DFT results

crystal	system	functional	remark	result
the reactant complex of the gas-phase addition WOF4 + HF → W(OH)F5	singlet	PW6B95-D3(BJ)//ωB97X-D3(BJ)	not checked against measurements	enthalpy at 298 K with respect to the infinitely separated reactants -35.2 kJ/mol
antipolar o-ZrO₂ (011) film (Pbca, freestanding, 3 cation layers thick)	bare slab, Miller indices for a 10.1 × 5.3 × 5.1 Å cell	r2SCAN+rVV10	not checked against measurements; the film left that phase as it relaxed, and what it became depends on the search	effective coordination number in cation layer 2 from the surface, averaged over both faces 5.7
aqueous Si–N hydrolysis of the Si(NH₂)₂(OH)-NHSiH₃ cluster model of SiN_x with water as the attacking species	in neat water with 2 additional explicit waters, associative route	ωB97M-V/SMD//B3LYP-D4	this method missed its lab check	electronic energy ΔE of the prereaction complex referenced to the free reactants -45.8 kJ/mol; electronic energy ΔE of transition state 1 (2 hydrogen transfers and Si–O bond formation) referenced to the free reactants 9.7 kJ/mol; electronic energy of INT1 (adduct) relative to the isolated reactants -78.6 kJ/mol; electronic energy of TS2 (H transfer) relative to the separated reactants -27.2 kJ/mol; ΔE_elec of INT2 (adduct) vs. separated reactants -33.7 kJ/mol; TS3 electronic energy (H transfer, vs. free reactants) -30.1 kJ/mol
amorphous Ga-Zn mixed oxide with a molar Ga-to-Zn ratio of 1:5	Zn atom (neighbours O at 1.94, 1.95 and 2.01 Å; H at 1.61 Å; nearest metal Zn at 2.93 Å; 1.61 Å from the defect) at interstitial H (charge -1; as H on metal; nearest metals Zn at 1.6 Å, Ga at 1.7 Å, Ga at 3.1 Å, Zn at 3.2 Å and Zn at 3.4 Å)	DFT-r2SCAN	such values missed their lab check; a learned potential made the glass; usually not the lowest form at this charge	⁶⁷Zn quadrupole coupling C_Q (eQV_zz/h) -9.9 MHz; quadrupolar asymmetry 0.23